Calculated properties

Formula  System  Method  Remark  Shortest Sn-S distance (Sn with 5 neighbors) [Å]  Longest Sn-S distance (Sn with 5 neighbors) [Å]
SnS monolayer (SnS structure type)  at -1% biaxial strain, uniform polarization reversal at fixed lattice, at the transition state  r2SCAN+rVV10  not checked against measurements  2.55  3.17